DFT results

LiTaOsSn (space group F-43m) | r2SCAN+rVV10 | atomic volume 15.6 Å³ per atom